Simulation summary

| compound | symmetry | functional | bulk modulus B0 [GPa] |
|---|---|---|---|
| Ba8P5Se | I-4 | r2SCAN+rVV10 | 37 |
| Sc-Ru-Ga compound Sc6RuGa2 | P-62m | r²SCAN | 80 |
| SrSn3Se4 (strontium tin selenide) | Pm | r2SCAN+rVV10 | 33 |
| CaCuSb | P63/mmc | r²SCAN | 58 |
| Ba8SrSb6 (barium strontium antimonide) | R-3 | r2SCAN+rVV10 | 29 |
| La-Mn-Al compound LaMn4Al8 | I4/mmm | r²SCAN | 88 |
| BiSnIrO6 (bismuth tin iridium oxide) | P-31c | r²SCAN | 136 |
| Y8NiSe4S3 | R-3m | r²SCAN | 79 |
| Ag2NiCr2S6 (silver nickel chromium sulfide) | C2/m | r²SCAN | 49 |
| Ba-Pt-Sn compound Ba2PtSn6 | P-3m1 | r²SCAN | 33 |
| Y4PNS2 | P2/m | r²SCAN | 105 |
| Cd4S6Si | Cc | r²SCAN | 42 |
| NdRu2Ge2 (neodymium ruthenium germanide) | I4/mmm | r²SCAN | 136 |
| Ca4LuO(BO3)3 | Cm | r²SCAN | 112 |
| CaAg2CoF6 (calcium silver cobalt fluoride) | P21/c | r2SCAN+U | 83 |
| La-Mg-Zn-Al compound LaMgZn2Al | I-4m2 | r²SCAN | 66 |